Computed values

compound  case  method  remark  result
SiN(CH3)2 adsorption on Ru/Si-terminated CsCl-type RuSi(110)  -  optB88-vdW//rev-vdW-DF2  the same calculation in rev-vdW-DF2 missed its lab check  energy of formation from CH4(g), NH3(g), SiH4(g) and H2(g) 0.42 eV
interstitial H near the a-HfO2/a-In3GaZn2O8 interface  3.0 Å into the amorphous In3GaZn2O8 from interface 1, bonded to 1 O at charge +1, bonded to 2 O at charge -1, Fermi level at the VBM of amorphous In3GaZn2O8, against H2 molecules  HSE06  one site in one model; probably a metastable form; not checked against measurements  formation energy for a defect charge of 0 2.39 eV
N on O's site in amorphous InGaZnO4 of low density (5.53 g/cm³)  at an O site originally bonded to Ga at 1.90 Å, Zn at 2.02 Å, In at 2.11 Å, Zn at 2.12 Å, Fermi level at the conduction band minimum, against ½N2 and ½O2  r²SCAN  a learned potential made the glass; not checked against measurements, and a related check on crystals missed; one site in one model  energy of formation for charge state +1 5.34 eV; energy of formation for charge state -1 3.83 eV
a-In-Ga-O (In:Ga = 1:2) containing an H_i defect  mean over sites, Fermi level at the conduction band minimum, against ½H2  HSE06  a learned potential made the glass; not checked against measurements  energy of formation for charge state +1 -0.51 eV; q = -1 formation energy (hydride-only data for q = -1) 0.99 eV